Simulation summary

* amorphous In-Ga-O with In:Ga = 1:1, O atom (bonded to 2 In and 1 Ga; 3.43 Å from the defect) at interstitial H (charge +1; as a hydroxyl; nearest metals In at 2.7 Å, In at 2.7 Å, In at 2.9 Å, Ga at 2.9 Å and In at 3.0 Å): HSE06 on r2SCAN geometries (remark: such values missed their lab check; a learned potential made the glass) quadrupole coupling C_Q of ¹⁷O 4.82 MHz
* InGaZnO₄ quenched into the amorphous state at 3 K ps⁻¹, O atom (bonded to 2 In and 1 Ga; 3.02 Å from the defect) at an O vacancy holding one H (charge +1; as H on metal; the missing O was bonded to 1 Ga and 3 Zn; nearest metals Ga at 1.8 Å, Zn at 1.9 Å, Zn at 2.9 Å, Zn at 3.1 Å and Ga at 3.3 Å): HSE06 on r2SCAN geometries (remark: such values missed their lab check; a learned potential made the glass; includes a lasting rearrangement of the glass) quadrupole coupling C_Q of ¹⁷O 4.58 MHz
* amorphous In-Ga-O with In:Ga = 1:2, O atom (bonded to 3 Ga; 3.68 Å from the defect) at interstitial H (charge +1; as a hydroxyl; nearest metals Ga at 2.4 Å, Ga at 2.5 Å, In at 2.6 Å, In at 2.9 Å and In at 3.1 Å): LAK on r2SCAN geometries (remark: such values missed their lab check; a learned potential made the glass) quadrupole coupling C_Q of ¹⁷O 5.12 MHz
* amorphous In-Ga-O with In:Ga = 1:5, O atom (bonded to 1 In and 2 Ga at 1.79 to 2.16 Å), quenched sample no. 1, free of defects: HSE06 on r2SCAN geometries (remark: such values missed their lab check; a learned potential made the glass) quadrupole coupling C_Q of ¹⁷O 5.42 MHz